According to DFT-PBE, VW2Ge2Si4(010) surface [No. 69] (8.0 Å thick film) has an E_vac − E_F of 4.29 eV.